Computed values

| Formula | Symmetry | Case | Functional | Remark | Defect formation energy [eV] |
|---|---|---|---|---|---|
| Ta₂NbMo₃ | P4/mmm, No. 123 | neutral molybdenum-on-niobium antisite defect, 24-atom cell, from the pure elements | r2SCAN | - | 0.03 |
| ordered InP₀.₅As₀.₅ | Pm, No. 6 | neutral arsenic vacancy (site 1 of 3), 24-atom cell, from the pure elements | r2SCAN | - | 2.79 |
| HfNb₂VN₄ | P3m1, No. 156 | neutral hafnium-on-niobium antisite defect (site 1 of 2), 32-atom cell, from the pure elements | HSE06 | doubtful: it includes the strain energy of another functional's geometry | -0.79 |
| ordered MoS₁.₅Se₀.₅ | Pmc2₁, No. 26 | neutral sulfur vacancy (site 2 of 3), 24-atom cell, from the pure elements | LDA | - | 3.48 |
| Cd₅ZnS₂Te₄ | P3m1, No. 156 | neutral interstitial cadmium, 48-atom cell, from the pure elements | mBEEF | doubtful: it includes the strain energy of another functional's geometry | 2.18 |
| ScPt₁₂Sn₃ | P4/mmm, No. 123 | neutral platinum vacancy (site 5 of 5), 32-atom cell, from the pure elements | r2SCAN | - | 0.57 |
| VB₃ | C2/m, No. 12 | neutral boron vacancy (3-fold site), 24-atom cell, V-rich | HSE06 | doubtful: it includes the strain energy of another functional's geometry | 1.95 |
| Pb₆SnSe₇ | C2/m, No. 12 | neutral lead-on-selenium antisite defect (site 2 of 4), 42-atom cell, from the pure elements | HSE06 | doubtful: it includes the strain energy of another functional's geometry | 3.19 |
| BeHg3S4 | Cm | neutral S vacancy (site 4 of 4), 32-atom cell, from the pure elements | PBEsol | - | 0.90 |
| Mg₁₂PtIn₃ | P4/mmm, No. 123 | neutral interstitial indium, 32-atom cell, from the pure elements | HSE06 | doubtful: it includes the strain energy of another functional's geometry | 1.25 |
| Hf₂TaS₃Se₃ | P3m1, No. 156 | neutral selenium vacancy (site 3 of 3), 36-atom cell, from the pure elements | HSE06+D3(BJ) | doubtful: it includes the strain energy of another functional's geometry | 4.23 |
| Ti₁₂NiAl₃ | P4/mmm, No. 123 | neutral aluminum vacancy (site 2 of 2), 32-atom cell, from the pure elements | r2SCAN | - | 2.84 |